Computed values

CH3C(CH3)NH2 on Rh(111); rev-vdW-DF2; minimum bond length from adsorbed-species carbon to surface rhodium 2.12 Å; minimum bond length from adsorbed-species nitrogen to surface rhodium 2.11 Å; r(C–C) within the adsorbate 1.52 Å; d(C–N) in the adsorbate 1.49 Å